HSE06@PBE predicts that monoclinic TaNbO5(010) surface (P21/m, monoclinic) (5.7 Å film) has an ionization potential (IP) of 7.36 eV.
DFT-PBEsol predicts that beta-Si3N4(0001) surface (5.8 Å film) has an ionization potential (IP) of 6.23 eV.